Computed values

Crystal  Case  Theory  Remark  dTS(Mo–Cl) of the bond cleaved in the reaction [angstrom]  Lower bound on the imaginary frequency of the transition state [cm^-1]  ΔZPE‡ relative to the separated reactants [eV]
bare Cu(111) surface  reaction MoOCl4 → MoOCl3* + Cl*, 0.88 nm² cell  r2SCAN+rVV10  -  2.92  119  -0.02
bare TiC(100) slab  reaction MoO2Cl2 → MoO2Cl* + Cl*, 1.21 nm² cell  r2SCAN+rVV10  the saddle may be that of another motion  4.01  65  0.03